formula  symmetry  case  functional  remark  surface energy σ [J m⁻²]
Sc3Zr4Ir4Cu3Sn3Sb4  C2  (101) surface  r2SCAN meta-GGA  may be polar  1.7
hexagonal Mn₂CoAs₃  P6₃/mmc, #194  (101̄0)-oriented surface  r2SCAN meta-GGA  -  1.0